Simulation summary

HSE06 hybrid DFT run on cubic Y2O3 in Ia-3, V_Y–N_O, charge 0, spin 1, on the Y site with 6 O at a mean 2.28 Å, about C1 symmetry, nucleus: Y with 6 O at 2.18 to 2.63 Å, 3.42 Å from the atom with the most spin, mean of 2 alike (remark: the isotropic part lacks core polarization) finished: smallest-magnitude principal value of the ⁸⁹Y hyperfine tensor = -2.71 MHz, intermediate-magnitude principal component of A(⁸⁹Y) = -2.74 MHz, ⁸⁹Y hyperfine A-tensor eigenvalue of largest magnitude = -4.31 MHz